Simulation summary

## monoclinic Mo2SmSbO9 (C2/c, no. 15)
r2SCAN shifted to the HSE06 gap results
refractive index at 589 nm (at 60° from c): 2.07
refractive index at 589 nm (along b): 2.07
refractive index at 589 nm (at 26° from a): 2.10

## thortveitite-type Ca2As2O7 (C2/m)
r2SCAN shifted to the HSE06 gap results
refractive index at 589 nm (at 18° from c): 1.69
refractive index at 589 nm (at 30° from a): 1.70
refractive index at 589 nm (along b): 1.71

## PtSiS (Pbca)
r2SCAN shifted to the HSE06 gap results
refractive index at 589 nm (along a): 4.42
refractive index at 589 nm (along b): 4.41
refractive index at 589 nm (along c): 4.41

## monoclinic TiLi5P3 (C2/c, no. 15)
r2SCAN shifted to the HSE06 gap results
refractive index at 589 nm (at 3° from c): 3.57
refractive index at 589 nm (nearly perpendicular to the bc plane): 3.64
refractive index at 589 nm (along b): 3.72

## orthorhombic NpMgRbTe3 (Cmcm, no. 63)
r2SCAN+rVV10 shifted to the HSE06 gap results
refractive index at 589 nm (along a): 3.31
refractive index at 589 nm (along b): 2.47
refractive index at 589 nm (along c): 2.70

## triclinic VLaON2 (P1, no. 1)
r2SCAN shifted to the HSE06 gap results
refractive index at 589 nm (at 49° from c): 3.41
refractive index at 589 nm (at 30° from a): 3.54
refractive index at 589 nm (at 33° from b): 3.86

## monoclinic BaTaP2O8 (C2/m, no. 12)
r2SCAN shifted to the HSE06 gap results
refractive index at 589 nm (at 34° from c): 1.72
refractive index at 589 nm (at 41° from a): 1.77
refractive index at 589 nm (at 11° from b): 1.80

## C38H30CuN4O4 (P-1)
r2SCAN+rVV10 shifted to the HSE06 gap results
refractive index at 589 nm (at 56° from b): 1.70
refractive index at 589 nm (at 14° from a): 2.02
refractive index at 589 nm (at 37° from b): 2.27

## monoclinic ScAgCa2Te4 (P2/m, no. 10)
r2SCAN+rVV10 shifted to the HSE06 gap results
refractive index at 589 nm (at 42° from a): 3.46
refractive index at 589 nm (along b): 3.60
refractive index at 589 nm (at 23° from c): 4.55

## orthorhombic Au2Rb5OCl (Immm, no. 71)
r2SCAN+rVV10 shifted to the HSE06 gap results
refractive index at 589 nm (along a): 1.90
refractive index at 589 nm (along b): 2.00
refractive index at 589 nm (along c): 2.07

## triclinic Na3Si3N5 (P-1, no. 2)
r2SCAN shifted to the HSE06 gap results
refractive index at 589 nm (at 49° from b): 1.87
refractive index at 589 nm (at 42° from a): 1.88
refractive index at 589 nm (at 50° from a): 1.93

## C9H13NO6S (P21)
r2SCAN+rVV10 shifted to the HSE06 gap results
refractive index at 589 nm (along b): 1.58
refractive index at 589 nm (nearly perpendicular to the bc plane): 1.70
refractive index at 589 nm (at 3° from c): 1.80

## monoclinic MnLaPoO6 (C2/c, no. 15)
r2SCAN+U shifted to the HSE06 gap results
refractive index at 589 nm (at 26° from c): 2.12
refractive index at 589 nm (at 28° from a): 2.19
refractive index at 589 nm (along b): 2.31

## rhombohedral IrTlK2Br6 (R-3, no. 148)
r2SCAN+rVV10 shifted to the HSE06 gap results
refractive index at 589 nm (across c): 2.19
refractive index at 589 nm (along c): 2.13

## monoclinic Ca2CrO4(IO3)2·H2O (P21/c, no. 14)
r2SCAN shifted to the HSE06 gap results
refractive index at 589 nm (at 23° from a): 1.95
refractive index at 589 nm (along b): 1.95
refractive index at 589 nm (at 40° from c): 1.99

## tetragonal K4SiSe4 (P42/nmc, no. 137)
r2SCAN+rVV10 shifted to the HSE06 gap results
refractive index at 589 nm (across c): 2.05
refractive index at 589 nm (along c): 2.03

## monoclinic C13H18F3NO4 (P21, no. 4)
r2SCAN+rVV10 shifted to the HSE06 gap results
refractive index at 589 nm (at 16° from c): 1.58
refractive index at 589 nm (at 28° from a): 1.61
refractive index at 589 nm (along b): 1.64

## monoclinic K3CaCO7P (P21/m, no. 11)
r2SCAN shifted to the HSE06 gap results
refractive index at 589 nm (along b): 1.52
refractive index at 589 nm (nearly perpendicular to the bc plane): 1.58
refractive index at 589 nm (at 5° from c): 1.59

## tetragonal BeZn4S5 (I-4m2, no. 119)
r2SCAN shifted to the HSE06 gap results
refractive index at 589 nm (across c): 2.35
refractive index at 589 nm (along c): 2.36

## monoclinic AgCeCsSe3 (P21/m, no. 11)
r2SCAN+rVV10 shifted to the HSE06 gap results
refractive index at 589 nm (at 31° from c): 2.54
refractive index at 589 nm (at 52° from a): 3.12
refractive index at 589 nm (along b): 3.10

## triclinic C14H20O3 (P-1, no. 2)
r2SCAN+rVV10 shifted to the HSE06 gap results
refractive index at 589 nm (at 33° from b): 1.59
refractive index at 589 nm (at 42° from a): 1.62
refractive index at 589 nm (at 37° from c): 1.70

## AcSbBr6 (C2/m)
r2SCAN+rVV10 shifted to the HSE06 gap results
refractive index at 589 nm (along b): 2.19
refractive index at 589 nm (at 52° from a): 2.28
refractive index at 589 nm (at 36° from c): 2.35

## tetragonal TiCoMg30O32 (P4/mmm, no. 123)
r2SCAN+U shifted to the HSE06 gap results
refractive index at 589 nm (across c): 1.76
refractive index at 589 nm (along c): 1.85

## orthorhombic Ti4SrN6 (Cmcm, no. 63)
r2SCAN shifted to the HSE06 gap results
refractive index at 589 nm (along a): 3.63
refractive index at 589 nm (along b): 3.42
refractive index at 589 nm (along c): 3.82

## orthorhombic MgB2C2 (Cmce, no. 64)
r2SCAN shifted to the HSE06 gap results
refractive index at 589 nm (along a): 3.67
refractive index at 589 nm (along b): 3.57
refractive index at 589 nm (along c): 2.73

## trigonal CoEuTeO6 (P-31c, no. 163)
r2SCAN+U shifted to the HSE06 gap results
refractive index at 589 nm (across c): 2.15
refractive index at 589 nm (along c): 2.16

## Mn3Sb5O9I3 (P-1)
r2SCAN+U+rVV10 shifted to the HSE06 gap results
refractive index at 589 nm (at 31° from b): 2.20
refractive index at 589 nm (at 42° from c): 2.29
refractive index at 589 nm (at 31° from a): 2.47

## C16H13N3O4S2 (P-1)
r2SCAN+rVV10 shifted to the HSE06 gap results
refractive index at 589 nm (at 55° from a): 1.68
refractive index at 589 nm (at 33° from b): 1.91
refractive index at 589 nm (at 11° from c): 2.03

## triclinic VTa2F12 (P-1, no. 2)
r2SCAN+U+rVV10 shifted to the HSE06 gap results
refractive index at 589 nm (at 40° from a): 1.63
refractive index at 589 nm (at 29° from c): 1.66
refractive index at 589 nm (at 23° from b): 1.67

## V2P2O7 (C2/m)
r2SCAN+U shifted to the HSE06 gap results
refractive index at 589 nm (at 32° from a): 1.74
refractive index at 589 nm (at 43° from c): 1.76
refractive index at 589 nm (along b): 1.77

## Rb2MoO2F4 (Ama2)
r2SCAN shifted to the HSE06 gap results
refractive index at 589 nm (along a): 1.79
refractive index at 589 nm (along b): 1.59
refractive index at 589 nm (along c): 1.70

## C10H12ClNO2 (P-1)
r2SCAN+rVV10 shifted to the HSE06 gap results
refractive index at 589 nm (at 20° from b): 1.53
refractive index at 589 nm (at 37° from a): 1.80
refractive index at 589 nm (at 36° from c): 1.94